Relaxed structures from a DFT study of B on Si's site at the Si core of the Frank partial of vacancy type in SiC (P63mc)

They can include metastable forms and reference structures, such as a clean host or a free molecule. Learned potentials proposed many of the starting structures, and made any amorphous part.

The defect in the perfect supercell (BC384Si383, net moment 1 μB), relaxed in r2SCAN:
768
Lattice="15.992 -20.1532 0 15.992 20.1532 0 0 0 12.3107" pbc="T T T"
B 16.006 -20.131 0.014
C 15.993 -18.384 0
Si 17.739 -17.668 0.004
C 17.762 -15.757 0.002
Si 15.992 -15.124 -0.001
C 10.663 -13.229 -0.001
C 15.992 -13.232 0
C 21.322 -13.228 0.001
Si 14.217 -12.601 -0.001
Si 19.544 -12.6 0
C 8.885 -10.702 0
C 14.215 -10.704 0
C 19.545 -10.703 0
Si 10.662 -10.08 0
Si 15.992 -10.081 0
Si 21.322 -10.079 0
C 10.661 -8.19 0
C 15.992 -8.191 0
C 21.323 -8.19 0
Si 7.105 -7.557 0
Si 12.438 -7.559 0
Si 17.769 -7.559 0
Si 23.1 -7.558 -0.001
C 7.104 -5.663 0
C 12.437 -5.664 0
C 17.769 -5.664 -0.001
C 23.101 -5.663 -0.001
Si 5.325 -5.036 0
Si 10.659 -5.04 0
Si 15.992 -5.04 0
Si 21.324 -5.04 -0.001
C 10.659 -3.151 0.001
C 15.992 -3.151 0
C 21.325 -3.151 -0.001
C 5.326 -3.149 0.001
Si 3.545 -2.512 0
Si 8.88 -2.519 0.001
Si 14.214 -2.52 0
Si 19.548 -2.52 -0.001
C 3.547 -0.622 0.003
C 8.88 -0.625 0.002
C 14.214 -0.625 0
C 19.549 -0.625 0
Si 5.319 0 0.004
Si 10.658 -0.002 0.001
Si 15.992 -0.002 0
Si 21.327 -0.001 -0.001
C 5.326 1.887 0.002
C 10.659 1.887 0.001
C 15.992 1.887 0
C 21.325 1.887 -0.001
Si 7.103 2.518 0.002
Si 12.436 2.518 0.001
Si 17.77 2.518 0
Si 23.103 2.518 -0.001
Si 28.44 2.514 -0.001
C 7.105 4.413 0.001
C 12.437 4.413 0
C 17.769 4.413 -0.001
C 23.101 4.413 -0.001
C 28.432 4.41 -0.001
Si 5.327 5.036 0.001
Si 10.659 5.037 0
Si 15.992 5.037 0
Si 21.324 5.037 -0.001
C 10.661 6.926 0
C 15.992 6.925 0
C 21.323 6.925 -0.001
Si 8.884 7.557 0
Si 14.215 7.557 0
Si 19.546 7.557 0
Si 24.878 7.556 -0.001
C 8.885 9.452 0
C 14.215 9.451 0
C 19.546 9.452 0
Si 10.662 10.076 0
Si 15.992 10.077 0
Si 21.322 10.076 0
C 10.662 11.965 -0.001
C 15.992 11.964 0
C 21.321 11.965 0
Si 12.44 12.598 -0.001
Si 17.768 12.598 0
C 12.441 14.492 -0.001
C 17.768 14.489 0
Si 15.992 15.117 -0.001
C 15.993 16.99 0
C 0.827 -0.582 1.436
Si 15.123 -17.669 1.515
C 15.109 -15.757 1.533
Si 13.334 -15.126 1.536
Si 18.651 -15.125 1.536
C 13.329 -13.233 1.538
C 18.656 -13.232 1.538
Si 11.553 -12.6 1.538
Si 16.88 -12.601 1.538
C 11.551 -10.704 1.539
C 16.88 -10.704 1.539
C 22.211 -10.702 1.539
Si 7.996 -10.078 1.539
Si 13.327 -10.08 1.539
Si 18.657 -10.08 1.539
C 7.995 -8.189 1.539
C 13.326 -8.19 1.539
C 18.657 -8.19 1.539
C 23.989 -8.189 1.538
Si 9.772 -7.559 1.539
Si 15.103 -7.56 1.539
Si 20.434 -7.559 1.538
Si 25.766 -7.557 1.538
C 9.771 -5.664 1.539
C 15.103 -5.664 1.539
C 20.435 -5.664 1.538
C 25.767 -5.663 1.537
Si 7.992 -5.039 1.539
Si 13.325 -5.04 1.539
Si 18.658 -5.04 1.538
Si 23.991 -5.039 1.537
C 7.992 -3.15 1.54
C 13.325 -3.151 1.539
C 18.658 -3.151 1.538
C 23.992 -3.151 1.537
C 2.655 -3.141 1.537
C 29.328 -3.143 1.532
Si 6.212 -2.518 1.539
Si 11.547 -2.52 1.539
Si 16.881 -2.52 1.538
Si 22.215 -2.52 1.537
Si 27.554 -2.516 1.532
C 6.213 -0.624 1.54
C 11.547 -0.625 1.54
C 16.881 -0.626 1.539
C 22.216 -0.625 1.538
C 27.566 -0.624 1.529
Si 2.62 0 1.522
Si 7.99 -0.001 1.541
Si 13.325 -0.002 1.54
Si 18.659 -0.002 1.538
Si 23.996 -0.001 1.537
Si 29.369 -0.001 1.513
C 2.661 1.887 1.54
C 7.992 1.887 1.54
C 13.325 1.887 1.539
C 18.659 1.887 1.538
C 23.992 1.887 1.537
C 29.325 1.885 1.536
Si 4.434 2.517 1.54
Si 9.77 2.518 1.54
Si 15.103 2.518 1.539
Si 20.436 2.518 1.538
Si 25.771 2.517 1.537
C 4.44 4.412 1.539
C 9.771 4.413 1.539
C 15.103 4.413 1.539
C 20.435 4.413 1.538
C 25.767 4.412 1.538
Si 7.993 5.037 1.539
Si 13.326 5.037 1.539
Si 18.658 5.037 1.538
Si 23.991 5.036 1.538
C 7.995 6.926 1.539
C 13.326 6.926 1.539
C 18.658 6.925 1.538
C 23.989 6.925 1.538
Si 6.218 7.556 1.539
Si 11.549 7.557 1.539
Si 16.881 7.557 1.538
Si 22.212 7.557 1.538
C 11.55 9.452 1.539
C 16.88 9.451 1.539
C 22.211 9.452 1.538
Si 7.996 10.076 1.539
Si 13.327 10.077 1.538
Si 18.657 10.076 1.539
C 13.327 11.964 1.538
C 18.656 11.964 1.539
Si 15.104 12.598 1.539
Si 20.431 12.598 1.539
C 15.105 14.489 1.538
C 20.43 14.493 1.539
Si 13.332 15.123 1.534
Si 18.65 15.124 1.537
Si 16.863 17.678 1.512
Si 0.007 -0.001 3.035
C 15.993 -18.267 3.077
Si 17.767 -17.638 3.078
C 17.77 -15.742 3.08
Si 15.991 -15.126 3.072
C 10.663 -13.229 3.077
C 15.992 -13.233 3.076
C 21.322 -13.228 3.078
Si 14.216 -12.6 3.076
Si 19.544 -12.599 3.077
C 8.885 -10.702 3.077
C 14.215 -10.704 3.077
C 19.545 -10.703 3.077
Si 10.662 -10.079 3.077
Si 15.992 -10.08 3.078
Si 21.322 -10.079 3.078
C 10.661 -8.19 3.077
C 15.992 -8.19 3.078
C 21.323 -8.19 3.077
Si 7.106 -7.557 3.078
Si 12.438 -7.559 3.078
Si 17.769 -7.559 3.078
Si 23.1 -7.558 3.077
C 7.104 -5.663 3.078
C 12.437 -5.664 3.078
C 17.769 -5.664 3.077
C 23.101 -5.663 3.076
Si 5.326 -5.037 3.077
Si 10.659 -5.04 3.078
Si 15.992 -5.04 3.077
Si 21.324 -5.04 3.077
Si 26.658 -5.037 3.075
C 10.658 -3.151 3.078
C 15.992 -3.151 3.078
C 21.325 -3.151 3.076
C 5.324 -3.149 3.078
C 26.659 -3.149 3.074
Si 3.542 -2.515 3.073
Si 8.88 -2.52 3.078
Si 14.214 -2.52 3.078
Si 19.548 -2.52 3.077
Si 24.883 -2.519 3.074
C 3.533 -0.623 3.068
C 8.88 -0.625 3.079
C 14.214 -0.625 3.078
C 19.549 -0.625 3.077
C 24.888 -0.625 3.073
C 30.211 -0.623 3.076
Si 5.314 -0.001 3.075
Si 10.657 -0.002 3.079
Si 15.992 -0.002 3.078
Si 21.327 -0.001 3.076
Si 26.672 -0.001 3.07
C 5.325 1.887 3.078
C 10.659 1.887 3.078
C 15.992 1.887 3.078
C 21.325 1.887 3.077
C 26.66 1.887 3.074
Si 7.102 2.518 3.079
Si 12.436 2.518 3.078
Si 17.77 2.518 3.077
Si 23.103 2.518 3.076
Si 28.44 2.515 3.073
C 7.105 4.412 3.078
C 12.437 4.413 3.078
C 17.769 4.413 3.077
C 23.101 4.413 3.076
C 28.434 4.411 3.076
Si 5.327 5.036 3.078
Si 10.659 5.037 3.078
Si 15.992 5.037 3.077
Si 21.324 5.037 3.077
Si 26.658 5.035 3.075
C 10.661 6.926 3.078
C 15.992 6.926 3.078
C 21.323 6.925 3.077
Si 8.883 7.557 3.078
Si 14.215 7.558 3.078
Si 19.546 7.557 3.077
Si 24.878 7.556 3.077
C 8.885 9.452 3.078
C 14.215 9.452 3.077
C 19.546 9.451 3.078
Si 10.662 10.077 3.077
Si 15.992 10.077 3.078
Si 21.322 10.076 3.077
C 10.663 11.965 3.077
C 15.992 11.964 3.077
C 21.321 11.965 3.077
Si 12.44 12.599 3.076
Si 17.768 12.598 3.077
C 12.442 14.493 3.074
C 17.768 14.492 3.077
Si 15.993 15.124 3.072
C 15.995 17.012 3.069
Si 14.219 17.641 3.072
Si 15.108 -17.638 4.614
C 15.105 -15.742 4.616
Si 13.329 -15.119 4.614
Si 18.655 -15.118 4.617
C 13.328 -13.229 4.616
C 18.657 -13.229 4.617
Si 11.551 -12.598 4.616
Si 16.879 -12.6 4.615
C 11.55 -10.703 4.616
C 16.88 -10.704 4.616
C 22.211 -10.702 4.617
Si 7.996 -10.078 4.616
Si 13.327 -10.08 4.616
Si 18.657 -10.08 4.616
C 7.995 -8.189 4.616
C 13.326 -8.19 4.616
C 18.657 -8.19 4.616
C 23.989 -8.189 4.616
Si 9.772 -7.559 4.617
Si 15.103 -7.56 4.617
Si 20.434 -7.559 4.616
Si 25.767 -7.557 4.616
C 9.77 -5.663 4.617
C 15.103 -5.664 4.616
C 20.435 -5.664 4.616
C 25.768 -5.662 4.615
Si 7.992 -5.039 4.617
Si 13.325 -5.04 4.616
Si 18.658 -5.04 4.616
Si 23.991 -5.039 4.615
C 2.663 -3.15 4.616
C 7.991 -3.15 4.617
C 13.325 -3.151 4.617
C 18.658 -3.151 4.616
C 23.992 -3.15 4.614
C 29.322 -3.149 4.614
Si 6.211 -2.519 4.616
Si 11.547 -2.52 4.617
Si 16.881 -2.52 4.616
Si 22.215 -2.52 4.614
Si 27.547 -2.518 4.613
C 0.885 -0.623 4.603
C 6.209 -0.624 4.616
C 11.547 -0.625 4.618
C 16.882 -0.625 4.617
C 22.217 -0.625 4.614
C 27.548 -0.625 4.614
Si 2.659 -0.001 4.615
Si 7.987 -0.001 4.617
Si 13.325 -0.002 4.617
Si 18.66 -0.002 4.616
Si 23.997 -0.001 4.614
Si 29.328 0 4.613
C 2.664 1.888 4.618
C 7.992 1.887 4.617
C 13.325 1.887 4.617
C 18.659 1.887 4.616
C 23.993 1.887 4.614
C 29.322 1.887 4.614
Si 4.438 2.518 4.618
Si 9.769 2.518 4.617
Si 15.103 2.518 4.617
Si 20.436 2.518 4.616
Si 25.771 2.517 4.614
C 4.441 4.413 4.618
C 9.771 4.413 4.617
C 15.103 4.413 4.616
C 20.435 4.413 4.616
C 25.768 4.412 4.615
Si 7.993 5.037 4.617
Si 13.325 5.037 4.617
Si 18.658 5.037 4.616
Si 23.991 5.036 4.615
C 7.995 6.926 4.617
C 13.326 6.926 4.617
C 18.658 6.925 4.616
C 23.989 6.925 4.616
Si 6.218 7.556 4.617
Si 11.549 7.558 4.616
Si 16.881 7.557 4.616
Si 22.212 7.557 4.616
C 11.55 9.452 4.616
C 16.88 9.452 4.616
C 22.211 9.451 4.616
Si 7.996 10.076 4.617
Si 13.327 10.077 4.616
Si 18.657 10.077 4.616
C 13.328 11.966 4.615
C 18.657 11.965 4.616
Si 15.105 12.599 4.615
Si 20.433 12.596 4.617
C 15.106 14.494 4.614
C 20.432 14.49 4.617
Si 13.33 15.117 4.614
Si 18.655 15.117 4.616
Si 16.878 17.639 4.61
C 15.993 -18.266 6.155
Si 17.768 -17.636 6.157
C 17.769 -15.741 6.156
Si 15.992 -15.119 6.155
C 10.662 -13.228 6.155
C 15.992 -13.229 6.155
C 21.322 -13.228 6.156
Si 14.216 -12.599 6.155
Si 19.544 -12.598 6.156
C 8.884 -10.702 6.155
C 14.215 -10.703 6.155
C 19.546 -10.702 6.155
Si 10.662 -10.079 6.155
Si 15.992 -10.08 6.155
Si 21.322 -10.078 6.155
C 10.66 -8.19 6.155
C 15.992 -8.191 6.155
C 21.323 -8.189 6.155
Si 7.106 -7.558 6.155
Si 12.437 -7.559 6.155
Si 17.769 -7.559 6.155
Si 23.101 -7.558 6.155
C 7.105 -5.663 6.156
C 12.436 -5.664 6.155
C 17.769 -5.664 6.155
C 23.102 -5.663 6.154
Si 5.327 -5.038 6.156
Si 10.659 -5.04 6.155
Si 15.992 -5.04 6.155
Si 21.325 -5.04 6.154
Si 26.657 -5.038 6.154
C 5.326 -3.15 6.156
C 10.658 -3.151 6.156
C 15.992 -3.151 6.155
C 21.326 -3.151 6.154
C 26.657 -3.15 6.154
Si 3.547 -2.518 6.156
Si 8.879 -2.52 6.156
Si 14.214 -2.52 6.155
Si 19.548 -2.52 6.154
Si 24.881 -2.519 6.153
C 3.547 -0.624 6.158
C 8.877 -0.625 6.157
C 14.214 -0.625 6.156
C 19.55 -0.625 6.155
C 24.882 -0.625 6.154
C 30.209 -0.624 6.154
Si 0.002 -0.001 6.157
Si 5.322 -0.001 6.158
Si 10.656 -0.002 6.157
Si 15.992 -0.002 6.155
Si 21.328 -0.001 6.155
Si 26.661 -0.001 6.154
C 5.327 1.888 6.157
C 10.658 1.887 6.156
C 15.992 1.887 6.155
C 21.326 1.887 6.154
C 26.658 1.887 6.153
Si 7.103 2.518 6.157
Si 12.436 2.518 6.156
Si 17.77 2.518 6.155
Si 23.104 2.518 6.154
Si 28.436 2.518 6.155
C 7.106 4.413 6.156
C 12.437 4.413 6.155
C 17.769 4.413 6.155
C 23.102 4.412 6.154
C 28.433 4.412 6.154
Si 5.328 5.037 6.156
Si 10.659 5.037 6.155
Si 15.992 5.037 6.155
Si 21.325 5.037 6.154
Si 26.657 5.035 6.154
C 10.661 6.926 6.155
C 15.992 6.926 6.155
C 21.323 6.925 6.155
Si 8.883 7.557 6.155
Si 14.215 7.558 6.155
Si 19.546 7.557 6.155
Si 24.878 7.556 6.155
C 8.885 9.452 6.155
C 14.215 9.452 6.155
C 19.546 9.452 6.155
Si 10.662 10.076 6.155
Si 15.992 10.077 6.155
Si 21.322 10.076 6.155
C 10.662 11.965 6.155
C 15.992 11.966 6.155
C 21.322 11.964 6.155
Si 12.44 12.598 6.155
Si 17.768 12.597 6.155
C 12.441 14.491 6.154
C 17.769 14.491 6.155
Si 15.993 15.119 6.154
C 15.994 17.006 6.155
Si 14.217 17.636 6.153
Si 15.107 -17.639 7.7
C 15.105 -15.743 7.695
Si 13.329 -15.119 7.694
Si 18.655 -15.118 7.696
C 13.327 -13.229 7.694
C 18.657 -13.229 7.695
Si 11.551 -12.598 7.694
Si 16.879 -12.6 7.695
C 11.55 -10.703 7.694
C 16.88 -10.704 7.695
C 22.211 -10.702 7.694
Si 7.996 -10.078 7.694
Si 13.327 -10.08 7.694
Si 18.657 -10.08 7.695
C 7.995 -8.189 7.694
C 13.326 -8.19 7.694
C 18.657 -8.19 7.694
C 23.989 -8.189 7.694
Si 9.772 -7.559 7.695
Si 15.103 -7.56 7.694
Si 20.434 -7.559 7.694
Si 25.767 -7.557 7.694
C 9.77 -5.663 7.695
C 15.103 -5.664 7.694
C 20.435 -5.664 7.693
C 25.768 -5.662 7.693
Si 7.992 -5.039 7.695
Si 13.325 -5.04 7.694
Si 18.658 -5.04 7.693
Si 23.991 -5.039 7.693
C 2.663 -3.151 7.696
C 7.991 -3.15 7.695
C 13.325 -3.151 7.694
C 18.658 -3.151 7.693
C 23.992 -3.15 7.693
C 29.322 -3.149 7.693
Si 6.211 -2.519 7.696
Si 11.547 -2.52 7.694
Si 16.881 -2.52 7.694
Si 22.215 -2.52 7.693
Si 27.547 -2.518 7.693
C 0.884 -0.623 7.708
C 6.208 -0.624 7.699
C 11.547 -0.625 7.695
C 16.882 -0.626 7.694
C 22.217 -0.625 7.694
C 27.547 -0.625 7.693
Si 2.657 -0.001 7.702
Si 7.987 -0.001 7.698
Si 13.325 -0.002 7.695
Si 18.66 -0.002 7.694
Si 23.997 -0.001 7.695
Si 29.327 -0.001 7.698
C 2.663 1.887 7.696
C 7.991 1.887 7.696
C 13.325 1.887 7.694
C 18.659 1.887 7.693
C 23.992 1.887 7.693
C 29.322 1.887 7.692
Si 4.438 2.518 7.697
Si 9.769 2.518 7.696
Si 15.103 2.518 7.694
Si 20.437 2.518 7.693
Si 25.771 2.517 7.695
C 4.441 4.413 7.695
C 9.771 4.413 7.695
C 15.103 4.413 7.694
C 20.435 4.413 7.693
C 25.768 4.412 7.693
Si 7.993 5.037 7.695
Si 13.325 5.037 7.694
Si 18.658 5.037 7.693
Si 23.991 5.036 7.693
C 7.995 6.926 7.695
C 13.326 6.926 7.694
C 18.658 6.925 7.694
C 23.989 6.925 7.694
Si 6.218 7.556 7.695
Si 11.549 7.558 7.694
Si 16.881 7.557 7.694
Si 22.212 7.557 7.694
C 11.55 9.452 7.694
C 16.88 9.452 7.694
C 22.211 9.451 7.694
Si 7.996 10.076 7.694
Si 13.327 10.077 7.694
Si 18.657 10.076 7.694
C 13.328 11.966 7.694
C 18.657 11.965 7.694
Si 15.105 12.599 7.695
Si 20.433 12.596 7.695
C 15.106 14.494 7.695
C 20.432 14.49 7.695
Si 13.329 15.117 7.694
Si 18.655 15.116 7.695
Si 16.877 17.639 7.699
C 15.992 -18.267 9.234
Si 17.765 -17.639 9.238
C 17.769 -15.743 9.233
Si 15.991 -15.127 9.239
C 10.663 -13.229 9.232
C 15.992 -13.233 9.235
C 21.322 -13.228 9.234
Si 14.216 -12.601 9.233
Si 19.544 -12.6 9.235
C 8.885 -10.702 9.233
C 14.215 -10.704 9.233
C 19.545 -10.704 9.234
Si 10.662 -10.079 9.233
Si 15.992 -10.08 9.233
Si 21.322 -10.079 9.233
C 10.661 -8.19 9.233
C 15.992 -8.191 9.233
C 21.323 -8.19 9.233
Si 7.106 -7.557 9.233
Si 12.437 -7.559 9.233
Si 17.769 -7.559 9.233
Si 23.1 -7.558 9.233
C 7.104 -5.663 9.234
C 12.437 -5.664 9.233
C 17.769 -5.664 9.232
C 23.101 -5.663 9.232
Si 5.325 -5.037 9.234
Si 10.659 -5.04 9.233
Si 15.992 -5.04 9.233
Si 21.324 -5.04 9.232
Si 26.658 -5.037 9.233
C 10.658 -3.151 9.234
C 15.992 -3.151 9.233
C 21.325 -3.151 9.232
C 5.324 -3.149 9.235
C 26.659 -3.149 9.233
Si 3.541 -2.515 9.238
Si 8.88 -2.52 9.234
Si 14.214 -2.52 9.233
Si 19.548 -2.52 9.232
Si 24.883 -2.519 9.233
C 3.532 -0.624 9.247
C 8.88 -0.625 9.235
C 14.214 -0.625 9.233
C 19.549 -0.625 9.232
C 24.887 -0.625 9.234
C 30.209 -0.624 9.231
Si 5.314 -0.001 9.243
Si 10.657 -0.002 9.234
Si 15.992 -0.002 9.233
Si 21.327 -0.001 9.233
Si 26.671 -0.001 9.239
C 5.324 1.887 9.236
C 10.658 1.887 9.234
C 15.992 1.887 9.233
C 21.325 1.887 9.232
C 26.659 1.887 9.232
Si 7.102 2.518 9.236
Si 12.436 2.518 9.234
Si 17.77 2.518 9.233
Si 23.103 2.518 9.232
Si 28.44 2.515 9.237
C 7.105 4.412 9.234
C 12.437 4.413 9.233
C 17.769 4.413 9.232
C 23.101 4.413 9.232
C 28.433 4.411 9.233
Si 5.327 5.036 9.235
Si 10.659 5.037 9.233
Si 15.992 5.037 9.232
Si 21.324 5.037 9.232
Si 26.658 5.035 9.232
C 10.661 6.926 9.233
C 15.992 6.926 9.233
C 21.323 6.925 9.232
Si 8.883 7.557 9.233
Si 14.215 7.557 9.233
Si 19.546 7.557 9.232
Si 24.878 7.556 9.232
C 8.885 9.452 9.233
C 14.215 9.452 9.233
C 19.546 9.451 9.233
Si 10.662 10.077 9.233
Si 15.992 10.077 9.233
Si 21.322 10.076 9.233
C 10.663 11.965 9.232
C 15.992 11.964 9.233
C 21.321 11.965 9.233
Si 12.44 12.598 9.233
Si 17.768 12.598 9.234
C 12.441 14.493 9.234
C 17.768 14.492 9.234
Si 15.993 15.124 9.237
C 15.994 17.011 9.24
Si 14.218 17.64 9.233
Si 0.004 -0.002 9.281
Si 15.122 -17.672 10.799
C 15.109 -15.758 10.779
Si 13.334 -15.127 10.773
Si 18.651 -15.125 10.776
C 13.329 -13.233 10.772
C 18.656 -13.233 10.774
Si 11.553 -12.6 10.771
Si 16.879 -12.601 10.773
C 11.551 -10.704 10.771
C 16.88 -10.704 10.772
C 22.211 -10.702 10.772
Si 7.996 -10.078 10.772
Si 13.327 -10.08 10.772
Si 18.657 -10.08 10.772
C 7.995 -8.189 10.772
C 13.326 -8.191 10.772
C 18.657 -8.19 10.772
C 23.989 -8.189 10.771
Si 9.772 -7.559 10.772
Si 15.103 -7.56 10.772
Si 20.434 -7.559 10.772
Si 25.766 -7.557 10.771
C 9.77 -5.664 10.772
C 15.103 -5.664 10.772
C 20.435 -5.664 10.771
C 25.767 -5.663 10.771
Si 7.992 -5.039 10.772
Si 13.325 -5.04 10.772
Si 18.658 -5.04 10.771
Si 23.991 -5.039 10.771
C 7.992 -3.15 10.773
C 13.325 -3.151 10.772
C 18.658 -3.151 10.771
C 23.992 -3.151 10.771
C 2.655 -3.142 10.776
C 29.328 -3.143 10.776
Si 6.212 -2.518 10.773
Si 11.547 -2.52 10.772
Si 16.881 -2.52 10.771
Si 22.215 -2.52 10.771
Si 27.554 -2.516 10.773
C 6.212 -0.625 10.775
C 11.547 -0.625 10.773
C 16.881 -0.626 10.772
C 22.216 -0.625 10.771
C 27.565 -0.624 10.778
Si 2.618 -0.001 10.799
Si 7.989 -0.001 10.774
Si 13.325 -0.002 10.772
Si 18.659 -0.002 10.771
Si 23.996 -0.001 10.772
Si 29.366 -0.002 10.798
C 2.66 1.886 10.775
C 7.992 1.887 10.773
C 13.325 1.887 10.772
C 18.659 1.887 10.771
C 23.992 1.887 10.771
C 29.323 1.886 10.771
Si 4.433 2.516 10.777
Si 9.77 2.518 10.773
Si 15.103 2.518 10.772
Si 20.436 2.518 10.771
Si 25.771 2.517 10.771
C 4.44 4.411 10.774
C 9.771 4.413 10.772
C 15.103 4.413 10.772
C 20.435 4.413 10.771
C 25.767 4.412 10.771
Si 7.993 5.037 10.772
Si 13.326 5.037 10.772
Si 18.658 5.037 10.771
Si 23.991 5.036 10.771
C 7.995 6.926 10.772
C 13.326 6.926 10.772
C 18.658 6.925 10.771
C 23.989 6.925 10.771
Si 6.218 7.556 10.772
Si 11.549 7.557 10.772
Si 16.881 7.557 10.771
Si 22.212 7.557 10.771
C 11.55 9.452 10.772
C 16.88 9.451 10.771
C 22.211 9.452 10.772
Si 7.996 10.075 10.772
Si 13.327 10.077 10.772
Si 18.657 10.076 10.772
C 13.327 11.964 10.771
C 18.656 11.964 10.772
Si 15.104 12.598 10.771
Si 20.431 12.598 10.772
C 15.105 14.489 10.771
C 20.43 14.493 10.772
Si 13.332 15.123 10.774
Si 18.65 15.123 10.773
Si 16.862 17.675 10.794
C 0.826 -0.587 10.87
Si 26.657 -5.038 12.309
C 26.658 -3.151 12.309
Si 24.883 -2.519 12.309
C 24.886 -0.625 12.309
C 30.323 -0.589 12.307
Si 26.67 -0.001 12.309
C 26.658 1.887 12.309
Si 26.658 5.035 12.309
Si 14.244 17.675 12.307
